Q: What does DFT-r2SCAN give for the (001) surface of ZrPtPd2 (space group Cmcm) (6.9 Å film)?
A: The surface energy is 1.7 J m-2.